Calculated properties

Compound; Space group; Theory; Result
monoclinic ordered Sn0.25Ge0.75Se; Pm; r²SCAN+rVV10; "density of states effective mass of holes 1.0 m0; effective DOS Nv (T = 300 K) 2.7e+19 per cm³; energy separation ΔE to the next valence band 0.30 eV"
Tl2HgBr4; C2/m; r²SCAN+rVV10; calculated lowest direct bandgap including spin-orbit interaction 2.15 eV
triclinic C12H10O2; P-1; r²SCAN+rVV10 shifted to the HSE06 gap; "refractive index at 589 nm in a direction 21° from the b axis 1.57; refractive index at 589 nm at 27° to the c axis 1.92; RI at 589 nm (vibration direction 41° from a) 2.08"
orthorhombic lanthanum uranium selenide (La2USe5); Pnma; r²SCAN+rVV10; net spin moment 0.00 μB per atom
tetragonal thallium bismuth protactinium oxide (TlBiPa2O8); I-4; r2SCAN; electron band mass 2.40 m0
tetragonal indium neptunium chloride (In2NpCl6); P4_2/mnm; r²SCAN+rVV10; electron band mass 23.00 m0
SiH2Cl6; C2/c; r²SCAN+rVV10 shifted to the HSE06 gap; "RI (589 nm, ⊥ bc plane) 1.62; refractive index at 589 nm for light polarized along b 1.66; n (E ∥ c, λ = 589 nm) 1.67"
monoclinic La-Mg-Sn compound La4Mg7Sn6; C2/m; r2SCAN; ΔEf -0.62 eV atom⁻¹